- TaNb4Mn5 [P4/mmm], (101) surface, 5.9 Å film: HSE06 DOS within ~0.2 eV of E_F 0.485 states/eV per atom
- intermetallic Zr4CoPd (101) [P4/mcc], thickness t = 4.1 Å: LDA DOS within ~0.2 eV of E_F 1.255 states/eV per atom
- intermetallic Au2Sn3 [R-3c]: r2SCAN+D3(BJ) DOS within ~0.2 eV of E_F 0.410 states/eV per atom
- TiAl12 [Im-3], (001) surface, 7.6 Å film: MS1 DOS within ~0.2 eV of E_F 0.308 states/eV per atom
- intermetallic PdAu2Cu2Zn2 [C2/m]: PBEsol DOS within ~0.2 eV of E_F 0.298 states/eV per atom, Hill-averaged shear modulus G_H 34.42 GPa, VRH Young's modulus 96.22 GPa, Poisson's ratio ν_H in the Hill approximation 0.398, isotropic aggregate V_P 3.989 km s⁻¹, aggregate shear-wave velocity V_S 1.644 km s⁻¹
- LaRuCo2 [R3m], (11-20) surface, 8.3 Å film: PBEsol DOS within ~0.2 eV of E_F 1.260 states/eV per atom, spin polarisation in the vicinity of the Fermi level -51.25 %, largest atomic spin magnetic moment 1.267 μ_B
- intermetallic Pt3Zn2, (0001) surface slab, approximately 11 Å thick, {111} in cubic notation, with rhodium replacing the outermost platinum: sX-LDA DOS within ~0.2 eV of E_F 0.347 states/eV per atom
- intermetallic TaW4Mo4, (100) surface slab, ca. 10 Å thick, in the ordered crystal's own setting, outermost Mo sites occupied by Ti: PBEsol DOS within ~0.2 eV of E_F 1.095 states/eV per atom
- Mg2Pd2Ga3 [C2/m], (001) surface, 18.6 Å film: MS-PBEl DOS within ~0.2 eV of E_F 0.325 states/eV per atom
- scandium manganese ruthenium silicide (ScMnRuSi2) [I-4m2]: r2SCAN+rVV10 DOS within ~0.2 eV of E_F 0.314 states/eV per atom, spin polarisation in the vicinity of the Fermi level 32.64 %, largest atomic spin magnetic moment 3.046 μ_B
- intermetallic Rh2Pd7 [P-31m]: optPBE-vdW DOS within ~0.2 eV of E_F 2.065 states/eV per atom
- intermetallic Mg2NiAg [Fm-3m]: r²SCAN DOS within ~0.2 eV of E_F 0.422 states/eV per atom, mean Fermi speed 8.135 10⁵ m/s